Calculated properties

crystal  space group  system  theory  remark  result
B5P2AsSb2  R3m  (11-20) surface, 5.2 Å film  HSE  doubtful: it includes the strain energy of another functional's geometry  surface energy per unit area 1.42 J/m2
B1 ScSe  -  Na-for-Sc substitution, 1-in-16 replacement  GGA-PBEsol  -  average DOS within approximately ±0.4 eV of the Fermi level 0.563 states/eV per atom
NbIr2  I41/amd  (001) surface, 18.0 Å film  LDA (VWN)  -  average DOS within approximately ±0.2 eV of the Fermi level 0.643 states/eV per atom
Nb4RhPt3  P4/mmm  (110) surface, 5.9 Å film  r²SCAN  -  surface energy per unit area 2.49 J/m2
MoPd5  Cmmm  neutral Mo vacancy, 36-atom cell  HSE  -  average DOS within approximately ±0.4 eV of the Fermi level 0.616 states/eV per atom
thallium cobalt fluoride (TlCoF₆)  R3̄, No. 148  Sc_Co, 1-in-4 replacement  HISS  -  net spin magnetisation per cell 12 μ_B; largest single-site spin moment (m_max) 3.374 μ_B
Au6AgSn  P-6m2  neutral H interstitial, 24-atom cell  r²SCAN  -  average DOS within approximately ±0.4 eV of the Fermi level 0.267 states/eV per atom
barium palladium germanide (BaPdGe)  P2₁3, No. 198  -  WC  -  calculated energy gap 0.00 eV
InSbTe₄  C2/m, No. 12  -  LDA  -  average DOS within approximately ±0.2 eV of the Fermi level 0.570 states/eV per atom
Cd₃Zn₃S₄Se₂  P4̄m2, No. 115  V_Zn⁰ (next to 4 S), pure-element reservoirs, 24-atom supercell  GGA-PBEsol  doubtful  defect formation enthalpy ΔH_f 4.04 eV
ruthenium iridium silicide (RuIr₂Si₂)  P3̄m1, No. 164  -  r²SCAN  -  average DOS within approximately ±0.4 eV of the Fermi level 0.531 states/eV per atom
V-Pd compound VPd₅  Cmmm, No. 65  (010) slab, 22.8 Å thick  HSE  -  magnetization M 0.26 Bohr magnetons per atom